Co1 Ga1 Ir2 [P4/mmm, tetragonal]; HSE06 (remark: not the ground state); net magnetic moment μ 0.83 μ_B/atom
lanthanum sulfide [R-3c, rhombohedral]; r2SCAN (remark: without LO-TO splitting); highest optical phonon frequency at Γ 296 1/cm